Calculated properties

1. In2GeSiO7 (Cm), uniaxial strain ∥ [010]: +2%, transverse dimensions constant: HSE06@PBE calculated direct gap E_g,dir 4.069 eV
2. Co3Cu (I4/mmm), ε_biax = -0.8% in the (110) plane: MEAM (force field) atomic volume 11.3 Å³/atom